Task: estimate the HSE06 result for the vacancy–Mo complex (V_{In}–Mo_{In}) in bixbyite In2O3 in Ia-3 (charge +1, spin 1/2, on the In site with 6 O at a mean 2.18 Å and the In site with 6 O at a mean 2.19 Å, about C1 symmetry, nucleus: Mo with 6 O at 1.75 to 2.20 Å, part of the defect, 5.45 Å from the atom with the most spin) (remark: transition-metal guests' couplings missed their lab check; this charge is never the stable one).
Answer: smallest-magnitude principal component of the molybdenum-95 hyperfine interaction 0.04 MHz, ⁹⁵Mo hyperfine A-tensor eigenvalue with the middle absolute value -0.04 MHz, ⁹⁵Mo principal hyperfine coupling constant of largest magnitude 0.04 MHz and ⁹⁵Mo isotropic HFCC due to spin polarization of the core electrons 0.00 MHz